According to r2SCAN+rVV10 with HSE06 band edges, the WTeS/HfSeS vdW heterojunction has a conduction-band offset (WTeS minus HfSeS) of 0.341 eV.

According to r2SCAN+rVV10 with HSE06 band edges, the WSeS/In2Se3-oct vdW heterojunction has a conduction-band offset (WSeS minus In2Se3-oct) of 1.266 eV.